Calculations on a Vac_Cu[0] center in CuAsSe (No. 62) (relative to the pure elements, supercell of 24 atoms) with r²SCAN+SOC yield a formation energy of 0.31 eV.
Calculations on a Vac_Sb[0] center in Ba5Ga2Sb (No. 69) (relative to the pure elements, supercell of 32 atoms) with PBEsol yield a formation energy of 3.12 eV.